Mg2B2C (C2/m, no. 12) | PBEsol (remark: doubtful: the cell and its end members may not have kept one structure) | mixing enthalpy with respect to C2/m Mg2C3 and C2/m Mg2B3 -101.2 meV per atom